First-principles data

Task: estimate the DFT (PBEsol) result for In2AgZn in Pm (remark: doubtful).
Answer: mean magnitude of the group velocity on the Fermi surface 11.32 10⁵ m/s

Q: What does HSE06 hybrid DFT give for the calcium strontium sulfide CaSr$_{3}$S$_{4}$ in P4/mmm, No. 123?
A: The calculated direct band gap is 3.437 eV.

Task: estimate the r2SCAN-L result for CsRb3Se2 in P-4m2.
Answer: conduction-band effective mass 0.34 m0

Q: What does r2SCAN meta-GGA give for the W-Cr-Fe compound W$_{2}$CrFe in Fm$\bar{3}$m, No. 225?
A: The formation enthalpy is 0.22 eV/atom.

Task: estimate the HSE06 hybrid DFT result for the calcium silver antimonide CaAgSb in P6$_{3}$mc, No. 186.
Answer: calculated bandgap energy 0.59 eV

Q: What does SevenNet-l3i5 (machine-learned potential) give for Al$_{7}$As$_{3}$Bi$_{2}$P$_{2}$ in R3m, No. 160?
A: The lowest ω$_{opt}$(Γ) (< 0 if imaginary) is 23.92 cm^-1.

Task: estimate the PET-MAD-S 1.6 (machine-learned potential) result for Cu2ScAlO4 in R-3m (1 + 1 superlattice).
Answer: lattice thermal conductivity (κ$_{xx}$ + κ$_{yy}$ + κ$_{zz}$)/3 at room temperature 19.06 W m-1 K-1, κ$_{lat}$ ⊥ c at room temperature 16.02 W m-1 K-1, lattice thermal conductivity in the c direction at room temperature 25.14 W m-1 K-1 and isotropic average of the lattice thermal conductivity tensor at room temperature in the absence of isotopic disorder 19.34 W m-1 K-1

Q: What does HSE06 hybrid DFT give for HgK$_{2}$Se$_{4}$Si in I$\bar{4}$2m, No. 121 (+2.4% uniaxial strain along [001])?
A: The calculated bandgap energy is 2.51 eV.